DFT results

KScBr4 [Cmmm]
functional: DFT-PBE
remark: doubtful
electron effective mass m*: 1.83 m₀

BaCaW2O8 [I-4], at 15 GPa
functional: DFT (LDA)
electron effective mass m*: 1.96 m₀

Li2La2Si3O10 [I4/mmm]
functional: DFT-r2SCAN
electron effective mass m*: 1.20 m₀

Ba3Sc2O5F2 [I4/mmm]
functional: DFT (LDA)
electron effective mass m*: 0.63 m₀